First-principles data

When a complex of a titanium atom occupying a magnesium lattice site and a boron atom occupying a magnesium lattice site in magnesium monoxide (MgO) (charge 0, spin 3/2, about C1 symmetry, nucleus: O with 1 B at 1.54 Å and 5 Mg at 2.08 to 2.33 Å, 4.44 Å from the atom with the most spin) is calculated with DD-PBE0 on HSE06 geometries (remark: a state with opposed spins is lower; the ground state is unsure), the a_iso(¹⁷O) is -20.8 MHz, the A_dip(¹⁷O) (A∥ = A_iso + 2A_dip) is -2.11 MHz, the ¹⁷O quadrupole coupling constant is -4.20 MHz and the Voronoi atomic spin population ρ is 0.045 electrons.
When Pd on Hf's site in monoclinic HfO2 (P21/c) (charge +1, spin 1/2, about C1 symmetry, nucleus: O with 1 Pd at 2.01 Å and 2 Hf at 2.32 to 2.33 Å, with the most spin) is calculated with PBEsol on HSE06 geometries, the a_iso(¹⁷O) is -22.5 MHz, the A_dip(¹⁷O) (A∥ = A_iso + 2A_dip) is -78.0 MHz, the ¹⁷O quadrupole coupling constant is -4.98 MHz and the Voronoi atomic spin population ρ is 0.538 electrons.
When Ga on Al's site next to Si on Al's site in theta-Al2O3 (C2/m) (charge 0, spin 1/2, on the Al site with 4 O at a mean 1.77 Å and the Al site with 4 O at a mean 1.77 Å, about C1 symmetry, nucleus: O with 1 Si at 1.72 Å and 3 Al at 1.99 to 2.13 Å, 1.72 Å from the atom with the most spin) is calculated with HSE06 hybrid DFT (remark: this charge is never the stable one), the a_iso(¹⁷O) is -84.2 MHz, the A_dip(¹⁷O) (A∥ = A_iso + 2A_dip) is -7.20 MHz, the ¹⁷O quadrupole coupling constant is -3.40 MHz, the quadrupole asymmetry parameter is 0.17, the Voronoi atomic spin population ρ is 0.061 electrons and the atomic s spin population ρs (PAW sphere) is 0.009 electrons.
We ran DD-PBE0 on HSE06 geometries on a complex of a carbon atom occupying an oxygen lattice site and an aluminum atom occupying a zirconium lattice site in ordered Hf₀.₅Zr₀.₅O₂ (Pc, monoclinic) (polar orthorhombic phase, Hf and Zr in alternate (001) planes, charge 0, spin 1/2, on the O site with 1 Hf and 2 Zr at a mean 2.11 Å, about C1 symmetry, nucleus: O with 1 Zr at 2.03 Å and 2 Hf at 2.04 to 2.12 Å, 3.07 Å from the atom with the most spin) and found that its a_iso(¹⁷O) is -9.97 MHz, its A_dip(¹⁷O) (A∥ = A_iso + 2A_dip) is -1.85 MHz and its Voronoi atomic spin population ρ is 0.016 electrons.
When a complex of a carbon atom occupying an oxygen lattice site and an aluminum atom occupying a zirconium lattice site in monoclinic zirconium(IV) oxide (charge +2, spin 1/2, on the O site with 3 Zr at a mean 2.09 Å, about C1 symmetry, nucleus: O with 1 C at 1.34 Å and 2 Zr at 2.10 to 2.36 Å, 1.34 Å from the atom with the most spin) is calculated with PBEsol on HSE06 geometries, the a_iso(¹⁷O) is -2.77 MHz, the A_dip(¹⁷O) (A∥ = A_iso + 2A_dip) is -17.8 MHz, the ¹⁷O quadrupole coupling constant is -6.39 MHz and the Voronoi atomic spin population ρ is 0.113 electrons.
We ran PBEsol on HSE06 geometries on Al on Ga's site next to Fe on Ga's site in beta-Ga2O3 (C2/m) (charge 0, spin 5/2, on the Ga site with 6 O at a mean 2.00 Å and the Ga site with 6 O at a mean 2.00 Å, about C1 symmetry, nucleus: O with 3 Ga at 1.86 to 2.08 Å and 1 Fe at 2.05 Å, 2.05 Å from the atom with the most spin) and found that its a_iso(¹⁷O) is -10.0 MHz, its A_dip(¹⁷O) (A∥ = A_iso + 2A_dip) is -2.95 MHz, its ¹⁷O quadrupole coupling constant is -2.66 MHz and its Voronoi atomic spin population ρ is 0.104 electrons.
We ran HSE06 hybrid DFT on a manganese atom occupying a hafnium lattice site in hafnium(IV) silicate (HfSiO₄) (I4₁/amd, tetragonal) (charge +1, spin 2, about Cs symmetry, nucleus: O with 1 Si at 1.57 Å and 1 Hf at 2.07 Å, 2.74 Å from the atom with the most spin) (remark: the ground state is unsure) and found that its a_iso(¹⁷O) is -5.65 MHz, its A_dip(¹⁷O) (A∥ = A_iso + 2A_dip) is -5.50 MHz, its ¹⁷O quadrupole coupling constant is 3.35 MHz, its quadrupole asymmetry parameter is 0.85, its Voronoi atomic spin population ρ is 0.125 electrons and its atomic s spin population ρs (PAW sphere) is 0.004 electrons.
When a complex of an yttrium atom occupying a titanium lattice site and a nitrogen atom occupying an oxygen lattice site in anatase titanium(IV) oxide (I4₁/amd, tetragonal) (charge -1, spin 1/2, about C2v symmetry, nucleus: O with 3 Ti at 1.92 to 1.98 Å, 2.93 Å from the atom with the most spin, mean of 2 alike) is calculated with PBEsol on HSE06 geometries (remark: this charge is never the stable one), the a_iso(¹⁷O) is 0.21 MHz, the A_dip(¹⁷O) (A∥ = A_iso + 2A_dip) is -0.33 MHz, the ¹⁷O quadrupole coupling constant is -1.35 MHz and the Voronoi atomic spin population ρ is -0.002 electrons.
When Hg on Si's site in α-quartz SiO2 (P3221) (charge -1, spin 1/2, about C2 symmetry, nucleus: O with 1 Si at 1.59 Å and 1 Hg at 1.98 Å, 1.98 Å from the atom with the most spin, mean of 2 alike) is calculated with r2SCAN on HSE06 geometries (remark: in a test radical the isotropic part was over 25% off the all-electron value), the a_iso(¹⁷O) is -17.9 MHz and the A_dip(¹⁷O) (A∥ = A_iso + 2A_dip) is -21.4 MHz.
We ran PBEsol on HSE06 geometries on a complex of the oxygen vacancy and an arsenic atom occupying a germanium lattice site in rutile germanium(IV) oxide (P4₂/mnm, tetragonal) (charge 0, spin 1/2, about Cs symmetry, nucleus: O with 2 Ge at 1.82 to 1.86 Å and 1 As at 1.99 Å, 4.59 Å from the atom with the most spin) (remark: this charge is never the stable one) and found that its a_iso(¹⁷O) is -28.8 MHz, its A_dip(¹⁷O) (A∥ = A_iso + 2A_dip) is -6.91 MHz, its ¹⁷O quadrupole coupling constant is 7.09 MHz and its Voronoi atomic spin population ρ is 0.043 electrons.
When a technetium atom occupying a zinc lattice site in zinc monoxide (ZnO) (charge +1, spin 2, about Cs symmetry, nucleus: O with 3 Zn at 1.95 to 1.98 Å and 1 Tc at 2.19 Å, 2.19 Å from the atom with the most spin) is calculated with HSE06 hybrid DFT, the a_iso(¹⁷O) is -21.0 MHz, the A_dip(¹⁷O) (A∥ = A_iso + 2A_dip) is -2.21 MHz, the ¹⁷O quadrupole coupling constant is -0.90 MHz, the quadrupole asymmetry parameter is 0.42, the Voronoi atomic spin population ρ is 0.158 electrons and the atomic s spin population ρs (PAW sphere) is 0.010 electrons.
When a rhenium atom occupying a titanium lattice site in tetragonal strontium titanium trioxide (I4/mcm, tetragonal) (charge +2, spin 1/2, about C1 symmetry, nucleus: O with 1 Re at 1.85 Å, 1 Ti at 2.16 Å and 2 Sr at 2.71 to 2.75 Å, 1.85 Å from the atom with the most spin) is calculated with r2SCAN on HSE06 geometries (remark: some of the distortion may be the host's own; in a test radical the isotropic part was over 25% off the all-electron value), the a_iso(¹⁷O) is 1.64 MHz and the A_dip(¹⁷O) (A∥ = A_iso + 2A_dip) is -1.65 MHz.